First-principles data

a bilayer of GaSe-type Ga2SeTe (Se-Ga-Ga-Te from the bottom) on ZrSe2 in AbC CbbC stacking, sites lettered from the bottom, anions in capitals, strained to a common lattice by rev-vdW-DF2 (remark: not checked against measurements; rough, as the gap is nearly or fully closed) => out-of-plane potential difference (top minus bottom, in vacuum) 507.3 mV
a bilayer of α-In2Se3-type In2Te3 (fourfold side down) in AbBcA AcCbA stacking, sites lettered from the bottom, anions in capitals by rev-vdW-DF2 (remark: not checked against measurements; rough, as the gap is nearly or fully closed; a layer's own planes slip at some shifts, so it may keep its form only by symmetry) => out-of-plane potential difference (top minus bottom, in vacuum) -1356.6 mV
AbbA BcA-stacked PtSSe/GaS heterobilayer with PtSSe on top (Se-Pt-S from the bottom), sites lettered from the bottom, anions in capitals, strained to a common lattice by optB86b-vdW (remark: not checked against measurements) => out-of-plane potential difference (top minus bottom, in vacuum) -864.7 mV, rigid-layer shear (C) mode frequency 15.1 1/cm, rigid-layer breathing mode frequency 26.9 1/cm